Calculated properties

Within rev-vdW-DF2, Al(CH3CH(CH2)CH3)2/Ni2Al3(10-11) (Al-terminated) is found to have a nearest-neighbour distance from adsorbate Al to surface Al of 2.65 Å, a minimum bond length from adsorbed-species carbon to surface aluminum of 2.28 Å, a r_max(Al–C), adsorbate-internal bonds of 2.17 Å and a longest C-C bond length in the adsorbate of 1.54 Å.